r²SCAN predicts that a Ga atom (bonded to 5 O; to 6 O without the defect; 3.03 Å from the defect) at interstitial H (charge -1; as a hydroxyl; nearest metals Ga at 2.4 Å, In at 2.5 Å, In at 2.8 Å, Ga at 2.9 Å and Ga at 3.0 Å) in amorphous indium gallium oxide with an atomic In:Ga ratio of 1:2 (remark: not checked against measurements; a learned potential made the glass; it may ionize in a larger cell; metals trap two of the electrons, and in HSE06 such forms are almost never as stable as charge +1; without the cell's charged background, about 0.2 eV higher per unit of positive charge; with the core hole its sign may differ) has an initial-state Ga 1s core-level shift (CLS) from the mean Ga binding energy in the defect-free film of 0.03 eV and an initial-state chemical shift of the Ga 1s XPS binding energy from the same atom's defect-free value of 0.16 eV.

r2SCAN+rVV10 gives WCl5 adsorbed on amorphous SiO2 with 4.1 OH per nm² (coverage 0.69 per nm², intact) (remark: this method missed its lab check; one small patch, and a learned potential made the glass; the surface is metastable, as it has a lower form) an adsorbate binding energy Eb (more negative = stronger binding) of -1.14 eV.

HISS gives substitutional Cl at the O site in low-density amorphous InGaZnO4 (ρ = 5.24 g/cm³) (on a fourfold O site with Zn (1.99, 2.00 Å) and In (2.05, 2.16 Å) neighbors in the pristine host, Fermi energy at the conduction band edge, with respect to ½Cl2 and ½O2) (remark: a learned potential made the glass; not checked against measurements; one site in one model; the ion has left its site, so it's more like an interstitial near a neutral vacancy) a defect formation energy, q = -1 of 2.65 eV.

r2SCAN-D4//ωB97X-D3(BJ) gives gaseous InMe2(dmp) (name: (3-dimethylaminopropyl)dimethylindium (DADI)) (remark: not checked against measurements; the ion is at best metastable; a dipole-bound anion wouldn't show in this basis) an adiabatic electron affinity (rearranged anion) of -0.26 eV.

HSE06 (partly with r2SCAN force constants) + T-matrix and Boltzmann transport predicts that a substitutional Cu impurity at the Al site in alpha-Al2O3 (#167) (q = -2, Cu relaxed off-site, no electron–phonon scattering, defect density 1e20 cm⁻³) (remark: the same calculation in r2SCAN missed its lab check on dopants that give free carriers; the defect's scattering is probably a little low) has an average phonon-defect scattering rate at 2 THz due to force-constant changes only of 0.80 ns⁻¹, an average phonon-defect scattering rate at 3 THz due to force-constant changes only of 4.6 ns⁻¹, an average phonon-defect scattering rate at 4 THz due to force-constant changes only of 98 ns⁻¹, an average phonon-defect scattering rate at 6 THz due to force-constant changes only of 130 ns⁻¹, an average phonon-defect scattering rate at 8 THz due to force-constant changes only of 160 ns⁻¹ and an average phonon-defect scattering rate at 12 THz due to force-constant changes only of 180 ns⁻¹.

r2SCAN+rVV10//rev-vdW-DF2 gives CNH2 adsorbed on Si/Ti-terminated C54-TiSi2(131) (axes a < b < c) (remark: the same calculation in rev-vdW-DF2 missed its lab check) a formation energy referenced to gas-phase CH4, NH3 and H2 of 0.98 eV.

transition-state theory on ωB97M(2)//PBE0-D3(BJ) predicts that the gas-phase reaction ZnMe(iPr) → ZnHMe + propene (remark: not checked against measurements) has a log10[k∞(200 °C)/s⁻¹] of -8.4, a log10[k∞(300 °C)/s⁻¹] of -4.6 and a log10[k∞(400 °C)/s⁻¹] of -1.9.

RPBE on rescaled rev-vdW-DF2 geometries gives a single F-for-Co substitution 3.8 Å under the mixed Co–Si termination of CoSi2(110) (fluorine relaxes away from the ideal site) (remark: the same calculation in rev-vdW-DF2 missed its lab check on pure metals) a substitutional defect formation energy E_f (F source: gaseous HF − ½ H2, Co sink: ferromagnetic solid Co) of 2.77 eV.

r²SCAN gives antiperovskite Sc3TlC (r2SCAN lattice parameters and atomic positions) (remark: its Fermi surface is small, so slight doping could change this greatly) a ballistic conductance per unit area across the (001) plane of 0.0206 ×10¹⁵ S/m², a ballistic conductance per unit area across the (110) plane of 0.0185 ×10¹⁵ S/m² and a ballistic conductance per unit area across the (111) plane of 0.0190 ×10¹⁵ S/m².

PW6B95-D3(BJ)//ωB97X-D3(BJ) (ωB97X-V for some structures) gives the product complex for the gas-phase ligand-exchange reaction MoF5 + Al(CH3)2Cl → MoClF4 + Al(CH3)2F (doublet spin state) (remark: not checked against measurements) an enthalpy change from the free reactants at 298 K of -173.6 kJ/mol.

PBE0-D3(BJ)/SMD//B3LYP-D4 predicts that the reaction H2O + Ga(OH)2(OGaF(OH)(H2O))(H2O) → GaF(OH)2(H2O) + Ga(OH)3(H2O) in water (undissociated species, c = 1 mol/L, pure H2O as implicit solvent only) (remark: checked against only a few measurements) has a free-energy change ΔG from reactants to products at 25 °C of 39.5 kJ/mol.

r2SCAN-D4//ωB97X-D3(BJ) gives gas-phase OH⁺ formation via e⁻ + SnF(OH) → SnF + OH⁺ + 2e⁻ (remark: not checked against measurements) a thermodynamic energy threshold E_thr at 0 K of 17.07 eV.

transition-state theory on optB88-vdW//r2SCAN+rVV10 gives Mo(CO)6 adsorbed on a full inhibitor layer of hexafluoroacetylacetone (enol) (bound by Hhfac → C5HO2F6* + ½ H2; 2.0 per nm²), less one molecule per cell, on bare W(110) (1.48 nm² cell) (remark: not checked against measurements; with estimated vibrations) an Arrhenius Ea for molecular desorption at 250 °C of 3.35 eV, a common logarithm of k_des in s⁻¹ for the molecularly adsorbed species leaving intact at 150 °C of -20.4, a common logarithm of k_des in s⁻¹ for the molecularly adsorbed species leaving intact at 250 °C of -12.8 and a common logarithm of k_des in s⁻¹ for the molecularly adsorbed species leaving intact at 350 °C of -7.6.

B3LYP-D4/C-PCM with no outer waters gives [In(C5H10NO2S)(H2O)4]²⁺(aq) (pentagonal bipyramidal, singlet, ligand bound by 1 amine N, 1 carboxyl O and 1 thioether S; ligand, in any protonation state: L-methioninate) an In–O(carboxyl) distance of 2.242 Å, an In–N(amine) distance of 2.283 Å, a bond length from In to the ligand's thioether S of 2.616 Å, a shortest bond distance between indium and an aqua ligand of 2.220 Å and a length of the longest indium–water bond of 2.374 Å.

PBEsol ΔSCF on r2SCAN geometries predicts that a substitutional Re impurity at the Sn site in cassiterite (SnO2) (charge +3, atom: O with 1 Re at 1.88 Å and 2 Sn at 2.23 Å, 1.9 Å from the defect) (remark: such values missed their lab check; less sure, as charge may have moved towards the hole) has an O 1s binding energy shift with respect to the pristine bulk of 1.52 eV.

r2SCAN-D4/SMD//B3LYP-D4 predicts that Si–Si bond oxidation in Si(SiH3)(OH)F-SiH3 (Si cluster model) by aqueous HO2⁻ (3 additional explicit water molecules, 1 M etchant, stepwise oxidation) (remark: this method missed its lab check; the change with temperature is unreliable) has a lg(k/s⁻¹) per bond from Eyring theory at 80 °C and c(etchant) = 1 mol/L of 7.2.

detailed balance with unit sticking on RPBE//rev-vdW-DF2 gives CH3C(CH3)O on the (110) surface of molybdenum (remark: the same calculation in rev-vdW-DF2 missed its lab check on binding energies) a base-10 logarithm of the desorption rate constant in s⁻¹ at 200 °C of 11.2, a base-10 logarithm of the desorption rate constant in s⁻¹ at 300 °C of 12.4 and a base-10 logarithm of the desorption rate constant in s⁻¹ at 400 °C of 13.2.

optB88-vdW//PBE0-D3(BJ) gives the gas-phase reaction SiH3N(C(CH3)(NCH(CH3)2))(CH(CH3)2) → SiHN(C(CH3)(NCH(CH3)2))(CH(CH3)2) + H2 (remark: not checked against measurements) a ΔH_rxn at 298 K of 86.7 kJ/mol.

r2SCAN+rVV10 predicts that the reaction Sc (adatom) + Al (top layer) → Sc (top layer) + Al (adatom) (incorporation of an adatom) on clean AlN (11-20) facet (surface supercell of 1.07 nm²) has a mean adatom–host bond distance for scandium of 2.49 Å.

HSE06 on r2SCAN geometries gives an In atom (bonded to 5 O; 3.88 Å from the defect) at an O vacancy holding one H (charge +1; as H on metal; the missing O was bonded to 3 Ga; nearest metals Ga at 1.8 Å, Ga at 2.0 Å, Ga at 2.2 Å, Ga at 3.1 Å and Zn at 3.1 Å) in a-InGaZnO (In:Ga:Zn = 1:4:1) (remark: such values missed their lab check, which had only other elements; a learned potential made the glass) a ¹¹⁵In quadrupolar coupling constant C_Q of -104 MHz.

optB88-vdW//rev-vdW-DF2 predicts that the reaction cyclo[CCCH2CHCHCCHCH]* → cyclo[CCCHCHCCHCHCH]* + H* on Rh(111) (remark: the same calculation in rev-vdW-DF2 missed its lab check) has a forward barrier Ea,fwd, referenced to the adsorbed reactant of 0.76 eV.

CCSD(T)//ωB97X-D3(BJ) predicts that the dissociation of Ge(O)H2 into Ge(O)H and H in the gas phase (remark: not checked against measurements) has a dissociation energy at 0 K of 2.98 eV.

r2SCAN + a Boltzmann size-effect model gives YNi4B (#191) (monocrystalline with (0001) top facet, current flow in the plane of that facet and normal to [11-20], zero surface specularity) (remark: not checked against measurements; its bulk resistivity comes from a calculation that missed its lab check) a ρ(295 K) of a square wire, w = h = 5 nm of 78.4 μΩ cm, a ρ(295 K) of a square wire, w = h = 10 nm of 52.9 μΩ cm and a ρ(295 K) of a square wire, w = h = 20 nm of 40.1 μΩ cm.

ωB97M-V/SMD//B3LYP-D4 predicts that the Si-O bond-breaking step in wet etching of SiO2 (modeled by the Si(OSiH3)2(OH)-OSiH3 cluster) by liquid water (associative reaction in pure water with 3 more waters included explicitly) (remark: this method missed its lab check; in ωB97M-V/SMD it lies below a neighboring minimum, so is no barrier from that side) has a ΔG of TS2 vs. separated reactants (H transfer, 25 °C) of 77.4 kJ/mol and a ΔG‡ for H transfer via TS3 measured from the separated reactants at 25 °C of 74.6 kJ/mol.

ωB97M-V//ωB97X-D3(BJ) predicts that the gas-phase dissociation Cu(nacnac)(NH3)⁺ → Cu(NH3)⁺ + nacnac (nacnac: N,N'-dimethyl-2,4-pentanediiminato) (remark: not checked against measurements) has a ΔE_diss(0 K) of 3.45 eV.

HSE06 predicts that F on C's site in C (Fd-3m) (charge -1, spin 1, about C3v symmetry, nucleus: C with 4 C at 1.46 to 1.55 Å, 1.46 Å from the atom with the most spin, mean of 3 alike) has a ¹³C hyperfine tensor eigenvalue with the smallest absolute value of -10.3 MHz, a ¹³C hyperfine tensor eigenvalue with the second-largest absolute value of -11.7 MHz, a principal ¹³C hyperfine coupling constant of largest magnitude of -12.1 MHz and a core-polarization contribution to the ¹³C isotropic hyperfine coupling constant of 1.41 MHz.

GGA-PBEsol predicts that Mn-substituted Cu(100) with 25% Mn in the first atomic layer (remark: the added element's arrangement is assumed) has a work function of 4.4 eV.

GGA-PBEsol predicts that Li2La2Si3 (#63) (crystal structure from r2SCAN, cell edges a, c, b in order of increasing length) has a ballistic conductance per unit area across the (111) plane of 0.115 ×10¹⁵ S/m².

CCSD(T)//ωB97X-D3(BJ) predicts that the reaction AsH2(NCO)(g) + e⁻ → AsH(NCO)⁺(g) + H⁻(g) + e⁻ (remark: not checked against measurements) has a thermodynamic energy threshold E_thr at 0 K of 10.74 eV.

ωB97X-D3(BJ) gives the product complex (PC) for InCl3 + HI → InCl2I + HCl (protolysis, gas phase) (total electron spin 0) a d(H–Cl) for the bond formed by the reaction of 1.29 Å and a Mayer bond order of the H–Cl bond formed in the reaction of 0.93.

r²SCAN gives an O atom (bonded to 3 In; 2.70 Å from the defect) at an O vacancy holding one H (charge +1; as H on metal; the missing O was bonded to 4 In; nearest metals In at 2.1 Å, In at 2.2 Å, In at 2.6 Å, In at 3.0 Å and In at 3.5 Å) in amorphous indium zinc oxide with an atomic In:Zn ratio of 2:1 (remark: such values missed their lab check; a learned potential made the glass) a ¹⁷O C_Q of 4.37 MHz and an electric field gradient asymmetry parameter of 0.72.

HSE06 on r2SCAN geometries predicts that an O atom (bonded to 3 Ga and 1 Zn at 1.90 to 2.04 Å) in a-InGaZnO (In:Ga:Zn = 1:3:2) (pristine, quenched model 1) (remark: such values missed their lab check; a learned potential made the glass) has a ¹⁷O C_Q of -1.08 MHz.